First-principles data

* OH-terminated amorphous HfO2 (6.7 OH nm⁻²), reaction O-H* + HfCp(OMe)3 → O-Hf(OMe)3* + CpH (HfCp(OMe)3 = (cyclopentadienyl)trimethoxohafnium), 1.19 nm² cell, gas at 10 Pa: transition-state theory on r2SCAN+rVV10 (remark: this method missed its lab check on sticking probabilities; one patch of a glass that a learned potential made; with estimated vibrations) log10(A / s⁻¹) for the reaction from the adsorbed state at 250 °C 13.7, log10 of the forward rate constant from the adsorbed state (s⁻¹) at 250 °C 2.6
* an O vacancy near the interface of amorphous Al2O3 on amorphous InGaZnO4, 5.1 Å into the amorphous Al2O3 from interface 1, total charge +2, reaction: H in the O vacancy + H on a nearby anion → the vacancy + H2: HISS + transition-state theory with a kT/h prefactor (remark: one path at one site in one model; not checked against measurements) log10 of the zero-point-energy-corrected forward reaction frequency in Hz (s⁻¹) at 125 °C -8.5, log10 of the zero-point-energy-corrected forward reaction frequency in Hz (s⁻¹) at 400 °C 0.4, log10 of the reverse-reaction rate per second with zero-point vibrational energy correction, 125 °C 6.6, log10 of the reverse-reaction rate per second with zero-point vibrational energy correction, 400 °C 9.4
* regular Si-O bond near the interface of Si4O5N2 on Si(001), 0.7 Å into the Si from interface 1, total charge 0, reaction: Si-O + H2 → Si-H + H-O: HISS (remark: one path at one site in one model; not checked against measurements) initial-state energy on the reaction path, measured from the bare neutral site and isolated H2 0.48 eV, ETS − E(site⁰) − E(H2, gas) 1.73 eV, relative energy of the final state (zero: separated neutral site and H2 gas molecule) 0.20 eV
* an isolated pair of neutral Be and Zr atoms, lowest electronic state found, relative to the separate atoms: scalar-relativistic PBE0 (remark: not checked against measurements) interaction potential at an internuclear distance of 0.8 Å 86.59 eV, interaction potential at an internuclear distance of 0.9 Å 54.38 eV, interaction potential at an internuclear distance of 1 Å 33.89 eV, interaction potential at an internuclear distance of 1.1 Å 21.13 eV, interaction potential at an internuclear distance of 1.2 Å 13.33 eV, interaction potential at an internuclear distance of 1.3 Å 8.628 eV
* SiO2(101) (α-cristobalite, single SiOH: 4.9 nm⁻²), Si atom (in Cl4Si2; bonded to 3 Cl and Si) of the adsorbed product of the step O-Si(SiCl3)Cl2* + H → O-Si(SiCl3)Cl* + HCl (earlier: Si2Cl6 binds at O-H and loses Cl as HCl; SiCl3 = trichlorosilyl), coverage 0.61 per nm²: HSE06 ΔSCF on r2SCAN+rVV10 geometries (remark: not checked against measurements; the product may have lower forms) Si 2p3/2 core-level shift with respect to Si bound to 3 Cl and another Si in gaseous Si2Cl6 -0.80 eV
* H loss from adsorbed cyclopentadienyl to give cyclo[CCHCHCHCH]* and H* on Mo(110): r2SCAN+rVV10//rev-vdW-DF2 (remark: the same calculation in rev-vdW-DF2 missed its lab check) energy barrier for the surface reaction from the adsorbed initial state 0.75 eV
* 4H-silicon carbide, B_Si–V_C center, 4H polytype, charge 0, spin 1/2, on the hexagonal site of C and the quasi-cubic site of Si, about Cs symmetry, nucleus: Si with 4 C at 1.88 Å, 3.04 Å from the atom with the most spin: hybrid DFT (HSE06) atomic spin population (Voronoi partitioning) 0.018 electrons, s-projected spin magnetization within the atom's PAW sphere 0.003 electrons, p contribution to the site's PAW-sphere spin magnetisation 0.005 electrons, integrated d spin density inside the atomic PAW sphere 0.004 electrons
* Ti substituting for one Ni atom 4.0 Å beneath the (111) surface of ferromagnetic Ni: rev-vdW-DF2 (remark: this method missed its lab check on pure metals) E_f(Ti_Ni) vs. solid Ti and FM bulk Ni -1.56 eV